Calculated properties

crystal, symmetry, case, method, remark, isotropic ¹¹⁵In hyperfine coupling a [MHz], axial ¹¹⁵In hyperfine coupling b (A∥ = a + 2b) [MHz]
bixbyite diindium trioxide, "Ia-3, no. 206", "Ga–Ga defect pair (Ga_In–Ga_In), charge +1, spin 1/2, on the In site with 6 O at a mean 2.18 Å and the In site with 6 O at a mean 2.19 Å, about C1 symmetry, nucleus: In with 6 O at 2.13 to 2.21 Å, 2.19 Å from the atom with the most spin", PBEsol on HSE06 geometries, the isotropic part lacks core polarization, -110, -2.35
ZB indium monophosphide, -, "vacancy–Sn defect pair (Va_P–Sn_In), charge +1, spin 1/2, about Cs symmetry, nucleus: In with 4 P at 2.55 to 2.58 Å, 4.22 Å from the atom with the most spin, mean of 2 alike", PBEsol on HSE06 geometries, this charge is never the stable one; the isotropic part lacks core polarization, 85.7, 4.88
indium gallium zinc oxide, "P2/m, no. 10", "Ga-site Re (Re_Ga), Ga and Zn ordered in rows, charge +2, spin 1, about Cs symmetry, nucleus: In with 6 O at 2.13 to 2.25 Å, 3.69 Å from the atom with the most spin, mean of 2 alike", HSE06, the isotropic part lacks core polarization, 28.9, 2.06